an N vacancy with added 2 H near the interface of Al2SiO5 on GaN(0001) (1.5 Å into the GaN from interface 1, the Ga face, (0001), of GaN against Al2SiO5) was studied in r2SCAN (remark: one site in one model; the defect moves or rebonds away from this site; its depth differs with its charge; not checked against measurements), where its binding energy (positive if bound) relative to 2 separate atoms of interstitial H 5.1 Å into the GaN (Fermi level at the CBM of GaN) equals 3.75 eV.